Calculated properties

GaS$_3$Sb (space group R3c) | PET-OMat-S (machine-learned potential) | Γ-point frequency of the computational cell's topmost phonon branch: 314.1 1/cm